Simulation summary

MS-PBEl run on tetragonal Sc4Ti4Si3Ge in I4mm finished: calculated band gap = 0.00 eV
HSE06 hybrid DFT run on monoclinic Sc4NS in C2/m, (010) surface, 8.4 Å thin film finished: calculated band gap = 0.00 eV
sX-LDA run on In2Al3P4Sb in R3m, (11-20) surface, 6.1 Å film finished: calculated band gap = 0.54 eV
DFT (PBEsol) run on tetragonal PtPd4Cu4 in I4/mmm finished: calculated band gap = 0.00 eV
HSEsol run on Ti2Pt2In, (100)-oriented slab, film thickness ~7 Å, plane indexed on the ordered lattice finished: calculated band gap = 0.00 eV
HSE06 hybrid DFT run on orthorhombic GaAlN2 in Pna21, (010) surface, 9.4 Å thin film finished: calculated band gap = 3.73 eV
PBEsol+DMFT run on cubic TiAl3Ir4Co16 in P-43m finished: calculated band gap = 0.00 eV
HSEsol run on rhombohedral Co3Zn in R-3m, (10-10) surface, 4.3 Å thin film finished: calculated band gap = 0.00 eV
HSE06 hybrid DFT run on trigonal Y3Pd2Zn in P-3m1 finished: calculated band gap = 0.00 eV
HSEsol run on Ti4MoBi in C2/m, (110) surface, 12.9 Å film finished: calculated band gap = 0.00 eV
MS2 run on orthorhombic Mg2NiS4 in Imma finished: calculated band gap = 0.00 eV
GAM run on monoclinic Ni3AgSn2Sb in Cm, (010) surface, 10.3 Å thin film finished: calculated band gap = 0.00 eV
HSEsol run on tetragonal Cr3Mn4 in I4/mmm, (001) surface, 9.7 Å thin film finished: calculated band gap = 0.00 eV
HSE03 run on rhombohedral VSnO2 in R-3m finished: calculated band gap = 0.00 eV
PBEsol+DMFT run on tetragonal CoPt4Zn in P4/mmm, (110) surface, 5.8 Å thin film finished: calculated band gap = 0.00 eV
HSE06 hybrid DFT run on triclinic LiAg3Cd2Ge2Se6Te2 in P1 finished: calculated band gap = 0.95 eV
HSE06 hybrid DFT run on trigonal NiAgCu2In2 in P3m1 finished: calculated band gap = 0.00 eV
rVV10 run on Tl2O6BrCl in R3m finished: calculated band gap = 4.03 eV
vdW-DF-cx run on Ti2MoGa2 in P4/mbm, (100) surface, 13.5 Å film finished: calculated band gap = 0.00 eV
r2SCAN meta-GGA run on trigonal GaAl3N3As in P3m1, (11-20) surface, 4.9 Å thin film finished: calculated band gap = 1.17 eV
HSE06 hybrid DFT run on RuNiSi in Pnma, (001) surface, 10.4 Å film finished: calculated band gap = 0.00 eV
HSE03 run on hexagonal Zr4GeC2As in P-6m2, (11-20) surface, 5.0 Å thin film finished: calculated band gap = 0.00 eV
HSE06 hybrid DFT run on tetragonal CrRu2Zn in P4/mmm, (110) surface, 4.1 Å thin film finished: calculated band gap = 0.00 eV
HSE12s run on tetragonal BeZnSnGeP4 in I-4 finished: calculated band gap = 1.75 eV